Computed values

Formula & Functional & Remark & Unrelaxed work of adhesion [J m-2] \\
\hline
Zr3Pt on amorphous SiO2 & r2SCAN & a learned potential made the glass; the effective work function missed its lab check & 2.687 \\
crystalline Ru3Ni on amorphous ZrO2 with 2 O/nm² between them & r2SCAN & a learned potential made the glass & 1.724 \\
Nb3Ta/a-SiO2 & r2SCAN & a learned potential made the glass & 2.202 \\
LuTa on amorphous SiO2 & r2SCAN & a learned potential made the glass; the effective work function missed its lab check & 2.563 \\
Hf3Re on amorphous SiO2 & r2SCAN & a learned potential made the glass; the effective work function missed its lab check & 2.449 \\
Fe3W on amorphous SiO2 & r2SCAN & a learned potential made the glass & 1.544 \\
NbOs/a-SiO2 & r2SCAN & a learned potential made the glass & 1.656 \\